{"compound": "amorphous SiO2 with 4.1 OH per nm²", "system": "reaction O-H* + O-NbF4* → (O)2NbF3* + HF (later ligand exchange; following O-H* + NbF5 → O-NbF4* + HF; the grafted Nb is bonded to one O and one OH of the surface), 1.45 nm² cell", "method": "HSE06-D3(BJ)//r2SCAN+rVV10", "remark": "not checked against measurements; one patch of a glass that a learned potential made", "reaction energy (to the separated products) [eV]": 1.30, "reaction energy (to the separated products, at the best site found) [eV]": 1.09, "reaction energy (to the adsorbed products, before desorption) [eV]": 1.09, "desorption energy of the gaseous product [eV]": 0.20}
{"compound": "otherwise H-covered AlN(0001)", "system": "reaction Ga(C2H5)3(g) + NH2* → NH(Ga(C2H5)2)* + C2H6(g) (exchange with a surface group; the two bonds swap partners) at a surface Al atom, H on three top atoms in four, a neighbouring Al bears H, 1.00 nm² cell", "method": "HSE06-D3(BJ)//r2SCAN+rVV10", "remark": "not checked against measurements; a higher saddle may lie on the way; a lower path may exist; the saddle covers only a later part of the step; the saddle may be that of another motion; the surface rearranged as it relaxed", "activation barrier (from an intermediate) [eV]": 1.37, "transition-state energy (relative to the separated reactants) [eV]": -1.29, "overall barrier (largest rise from any state to a later one, desorption included) [eV]": 1.80}
{"compound": "elementary step W(C6H6)2* + * → W(C6H6)* + C6H6* on W(110)", "method": "harmonic transition-state theory on optB88-vdW//rev-vdW-DF2", "remark": "the same calculation in rev-vdW-DF2 missed its lab check on barriers; the path may rise further; only an estimate, as no saddle converged", "log10 of the forward rate constant in s⁻¹ (200 °C)": 2.6, "log10 of the forward rate constant in s⁻¹ (300 °C)": 4.1, "log10 of the forward rate constant in s⁻¹ (400 °C)": 5.2, "log10 of the reaction probability per collision from the gas (300 °C)": 0.0}
{"compound": "gaseous norbornadiene", "system": "name: bicyclo[2.2.1]hepta-2,5-diene", "method": "binary-encounter-Bethe (BEB) theory on G0W0 levels//ωB97X-D3(BJ)", "remark": "not checked against measurements", "total electron-impact ionization cross section at 10 eV [Å²]": 0.271, "total electron-impact ionization cross section at 12 eV [Å²]": 0.954, "total electron-impact ionization cross section at 15 eV [Å²]": 2.92, "total electron-impact ionization cross section at 20 eV [Å²]": 6.61, "total electron-impact ionization cross section at 30 eV [Å²]": 12.2, "total electron-impact ionization cross section at 50 eV [Å²]": 16.6}
{"compound": "amorphous gallium zinc oxide with an atomic Ga:Zn ratio of 1:5", "system": "O atom (of those within 4 Å) whose 1s level changes most at an O vacancy holding one H (charge -1; with two electrons trapped on metals)", "method": "LAK on r2SCAN geometries", "remark": "such values missed their lab check; a learned potential made the glass; some sites may ionize in a larger cell; some sites aren't minima in HSE06; most sites are probably less stable than at charge +1", "size of the quadrupole coupling C_Q of ¹⁷O (mean over the 7 sites where it's bonded to 4 Zn) [MHz]": 1.91}
{"compound": "amorphous ZnSnO3", "system": "reaction Sn-O + HF → Sn-F + H-O of one molecule with one Sn-O bond, at one 2.03 Å bond picked for a low product, with the attacked Sn bonded to 5 O, and the leaving O to 3 Sn at angles of 114° and 144° to the bond", "method": "r2SCAN+rVV10", "remark": "this method missed its lab check on reaction energies; a learned potential made the glass; other bonds change too; the search is unsure in glasses with a metal; the molecule splits at another bond first; the attacked bond doesn't fully break", "free energy of reaction (each gas at 1 bar, 25 °C) [eV]": -0.52, "free energy of reaction (each gas at 1 bar, 400 °C) [eV]": 0.08, "free energy of reaction (each gas at 1 bar, 900 °C) [eV]": 0.85}
{"compound": "reconstructed bare m-HfO2 (001), with O swapped for 2 F at 2.8 nm⁻²", "system": "recoil ejection of HfF from the surface, 21.16 eV recoil along the outward surface normal applied to HfF as a unit, bridging ligands included, 4 Hf-O, 1 Hf-F and 1 F-Hf surface bonds, Hf 1.21 Å beneath the topmost atom, 1.06 nm² supercell, T = 0 K, single MD trajectory, fragment taken as the kicked atoms with any ligands carried along, less any that detached", "method": "r2SCAN molecular dynamics", "force pulling the departing fragment back (at 13.07 fs) [eV/Å]": 5.68, "force pulling the departing fragment back (at 23.72 fs) [eV/Å]": 5.86, "force pulling the departing fragment back (at 37.65 fs) [eV/Å]": 6.50, "force pulling the departing fragment back (at 52.64 fs) [eV/Å]": 6.10, "force pulling the departing fragment back (at 69.54 fs) [eV/Å]": 5.31, "force pulling the departing fragment back (at 90.71 fs) [eV/Å]": 3.48}
{"compound": "zinc-blende aluminum arsenide", "system": "substitutional Be impurity at the Al site next to an interstitial H atom, in the q = 0 charge state", "method": "DFT (r2SCAN)", "remark": "such values missed their lab check, which had only other elements; one k-point can split like atoms by about 0.3 eV", "initial-state Al 2p binding-energy shift from the perfect crystal (mean over 3 atoms 3.8 Å from the defect's centre) [eV]": 0.06, "initial-state Al 2p binding-energy shift from the perfect crystal (mean over 4 atoms 4.0 Å from the defect's centre) [eV]": -0.01, "initial-state Al 2p binding-energy shift from the perfect crystal (mean over 3 atoms 4.3 Å from the defect's centre) [eV]": -0.07}